First-principles data

Q: What does Stillinger-Weber (force field) give for CdHgSTe [No. 156] (biaxial ε∥ = -1.5%, (0001) plane)?
A: The volume is 28.6 Å³ per atom.